Calculated properties

SrWO₃ (space group Imma, no. 74) was studied in DFT-PBEsol, where its enthalpy of formation equals -2.46 eV per atom.
Within r2SCAN+D3(BJ)-ATM+SOC, a freestanding sheet of ScBr₂I (space group C2/m, no. 12) (1 layer) (remark: doubtful: it includes the strain energy of another functional's geometry) is found to have an enthalpy of formation of -1.96 eV per atom.
A freestanding sheet of TaMoS₄ (space group Pmma, no. 51) (1 layer) was studied in PET-OMat-S (machine-learned potential) (remark: doubtful: it includes the strain energy of another functional's geometry), where its enthalpy of formation equals -0.97 eV per atom.
Within BEEF-vdW, IrZnIn₂ (space group P6₃/mmc, no. 194) (remark: doubtful: it includes the strain energy of another functional's geometry) is found to have an enthalpy of formation of -0.09 eV per atom.
WMo (space group Cmme, no. 67) was studied in DFT-r2SCAN, where its enthalpy of formation equals 0.00 eV per atom.
Zn₂PSb₂As (space group Cc, no. 9) was studied in PET-OMAD-S (machine-learned potential), where its enthalpy of formation equals 0.03 eV per atom.
Ca₃MgTi₄O₁₂ (space group Pm, no. 6) was studied in BEEF-vdW, where its enthalpy of formation equals -3.14 eV per atom.
MgNi₆As₂P₂ (space group Amm2, no. 38) was studied in r2SCAN-L (remark: doubtful: it includes the strain energy of another functional's geometry), where its enthalpy of formation equals -0.38 eV per atom.
Al₄As₃Sb (space group Cm, no. 8) was studied in OFR2 (remark: doubtful: it includes the strain energy of another functional's geometry), where its enthalpy of formation equals -0.43 eV per atom.
Within MACE-MPA-0 (machine-learned potential), TiVCrMn (space group F4̄3m, no. 216) is found to have an enthalpy of formation of -0.17 eV per atom.
Sc₅GeS₅ (space group C2/m, no. 12) was studied in DFT-r2SCAN, where its enthalpy of formation equals -2.01 eV per atom.
Mo4Ru6CoNi (space group Cm) was studied in DFT-r2SCAN, where its enthalpy of formation equals 0.15 eV per atom.
IrPdGe₂ (space group Pmn2₁, no. 31) was studied in LAK (remark: doubtful: it includes the strain energy of another functional's geometry), where its enthalpy of formation equals -0.33 eV per atom.
YB₂C₂ (space group I4/mcm, no. 140) was studied in DFT-PBEsol, where its enthalpy of formation equals -0.49 eV per atom.
SrZnOTe (space group Cmc2₁, no. 36) was studied in DFT-r2SCAN, where its enthalpy of formation equals -1.79 eV per atom.
PtAu₅Cu₆ (space group Immm, no. 71) was studied in r2SCAN+SOC (remark: doubtful: it includes the strain energy of another functional's geometry), where its enthalpy of formation equals -0.10 eV per atom.